VW, (001) film, about 9 Å thick ({110} on the underlying cubic axes), with Hf for the outermost V by MS-PBEl -> work function 4.55 eV
TaCrN (space group P31m), (10-10) facet, 13.1-Å-thick slab by r2SCAN (remark: doubtful) -> work function 3.72 eV
LaZnSi (space group P-6m2), (11-20) facet, 23.0-Å-thick slab by rev-vdW-DF2 -> work function 3.63 eV
VW<sub>2</sub>Si<sub>6</sub> (space group Immm), (010) facet, 3.9-Å-thick slab by r2SCAN+rVV10 (remark: doubtful) -> work function 4.53 eV
AuAgIn (space group I4mm), (110) facet, 15.2-Å-thick slab by HSE06 (remark: doubtful) -> work function 4.46 eV
Ta<sub>4</sub>WC<sub>5</sub>, (100) slab, slab thickness ca. 14 Å, Miller indices {211} in the underlying cubic lattice, V substitution at the outermost Ta positions by PBEsol -> work function 4.45 eV
PtAl3 (space group Pnma), (100) surface, 3.4 Å film by AM05 -> work function 4.37 eV
LaYRuPd (space group F-43m), (110) facet, 7.4-Å-thick slab by r2SCAN -> work function 3.29 eV
ScAuIn, (11-20) film, about 9 Å thick, with Ga for the outermost In by r2SCAN -> work function 4.30 eV
RhNbSe<sub>2</sub>Te<sub>2</sub> (space group Pm), isolated sheet, 2L by r2SCAN+D3(BJ) (remark: doubtful) -> work function 5.12 eV
scandium monosilicide (ScSi) (space group Pnma), (001) facet, 7.9-Å-thick slab by WC -> work function 3.85 eV
LaPt<sub>2</sub>PdSi<sub>2</sub> (space group P-3m1), (10-10) facet, 10.9-Å-thick slab by r2SCAN -> work function 4.52 eV